Calculated properties

La6In2CO (Fm-3m), Zn substituting for In, 1 in 8 | r2SCAN+rVV10 (remark: doubtful) | substitution energy: 1.54 eV
SiSn₃Zr₅ (P6₃/mcm), point defect Sn_Si⁰, 36 atoms/cell | r2SCAN+SOC | density of states within about 0.4 eV of the Fermi level: 0.544 states/eV per atom
BaInRh₂(10-10) slab (P6₃/mmc), film thickness 4.0 Å | DFT (r2SCAN) (remark: doubtful) | density of states within about 0.2 eV of the Fermi level: 1.192 states/eV per atom
Cd4Hg3ZnS8 (Pm), neutral Hg-on-Cd antisite (site 3 of 4), 32-atom cell, from the pure elements | DFT (PBEsol) | defect formation energy: 0.90 eV
RuIrCu, (101) film, about 10 Å thick, with Rh for the outermost Cu | vdW-DF-C09 | work function: 4.77 eV
InSc (P4/mmm), point defect Hf_Sc, on 1 of 16 sublattice sites | DFT (PBEsol) | substitution energy: 0.69 eV
Hf5TaW2C8 (P2/m) | DFT (r2SCAN) | energy of formation: -0.81 eV per atom
In4Ga3BP8 (P2), neutral In vacancy (site 2 of 4), 32-atom cell, from the pure elements | DFT (PBEsol) (remark: doubtful) | defect formation energy: 3.70 eV
Al₄CoCu₃ (P4/mmm), point defect Zn_Al (next to 6 Al and 8 Cu), on 1 of 16 sublattice sites | PBEsol+DMFT | largest lasting moment of a d shell in the paramagnet: 0.283 μB | largest instantaneous moment of a d shell: 1.320 μB
Pd5Au2Ag (Pbam), neutral Pd vacancy (site 3 of 3), 32-atom cell, from the pure elements | OFR2 (remark: doubtful: it includes the strain energy of another functional's geometry) | defect formation energy: 1.24 eV
Cu₅Rh(100) slab (Cmmm), film thickness 5.5 Å | r2SCAN+SOC | work function: 4.83 eV
Br₂ClCs₃(10-10) slab (P-3m1), film thickness 13.0 Å | vdW-DF3-opt2 | electron affinity: 2.22 eV
wurtzite BP, point defect Br_P, Br doping level: 4.17% | DFT (PBEsol) (remark: doubtful) | net spin moment of the cell: 0.136 μB | largest spin moment on one atom: 0.013 μB
Hf₂MgS₄ (C2/m) | WC | density of states within about 0.2 eV of the Fermi level: 0.394 states/eV per atom
CuIn₃La₃Pt₂ (P31m), point defect Sr_La, on 1 of 9 sublattice sites | DFT (PBEsol) | lattice constant a: 7.675 Å | lattice constant c: 4.058 Å | mean distance from the doped site to its 11 nearest neighbours: 3.287 Å | change in volume per atom: 0.265 %
ordered BiSbSe₀.₅Te₂.₅ (C2/m), point defect Pb_Bi, on 1 of 6 sublattice sites | HSE06+D3(BJ) (remark: doubtful: it includes the strain energy of another functional's geometry) | substitution energy: 0.18 eV